Simulation summary

Q: What does LAK on r²SCAN geometries give for an O atom (bonded to 4 In; 3.24 Å from the defect) at interstitial H (charge -1; as a hydroxyl; nearest metals In at 2.5 Å, Zn at 2.5 Å, In at 2.6 Å, In at 2.7 Å and In at 3.0 Å) in amorphous In-Zn mixed oxide with a molar In-to-Zn ratio of 2:1 (remark: such values missed their lab check; a learned potential made the glass; it may ionize in a larger cell; metals trap two of the electrons, and in HSE06 such forms are almost never as stable as charge +1)?
A: The nuclear quadrupole coupling constant C_Q of ¹⁷O is -1.54 MHz.

Task: estimate the HSE06 on r²SCAN geometries result for an O atom (bonded to 3 Ga at 1.89 to 2.02 Å) in amorphous In-Ga mixed oxide with a molar In-to-Ga ratio of 1:5 (defect-free, melt-quenched sample 8) (remark: such values missed their lab check; a learned potential made the glass).
Answer: nuclear quadrupole coupling constant C_Q of ¹⁷O 5.13 MHz

Q: What does HSE06 on r²SCAN geometries give for an O atom (bonded to 1 In, 1 Ga and 1 Zn; 3.74 Å from the defect) at interstitial H (charge -1; as H on metal; nearest metals Ga at 1.8 Å, In at 1.9 Å, Ga at 3.1 Å, Ga at 3.3 Å and Ga at 3.3 Å) in non-crystalline In–Ga–Zn oxide with [In]:[Ga]:[Zn] = 1:3:2 (remark: such values missed their lab check; a learned potential made the glass; usually not the lowest form at this charge; includes a lasting rearrangement of the glass)?
A: The nuclear quadrupole coupling constant C_Q of ¹⁷O is -5.51 MHz.

Q: What does LAK on r²SCAN geometries give for an O atom (bonded to 1 Ga and 2 Zn; to 1 Ga and 3 Zn without the defect; 2.49 Å from the defect) at an O vacancy (charge +2; the missing O was bonded to 1 In, 1 Ga and 2 Zn; nearest metals Ga at 2.2 Å, Zn at 2.2 Å, Zn at 2.3 Å, In at 2.5 Å and Zn at 2.9 Å) in non-crystalline In–Ga–Zn oxide with [In]:[Ga]:[Zn] = 1:3:6 (remark: such values missed their lab check; a learned potential made the glass)?
A: The nuclear quadrupole coupling constant C_Q of ¹⁷O is 3.83 MHz.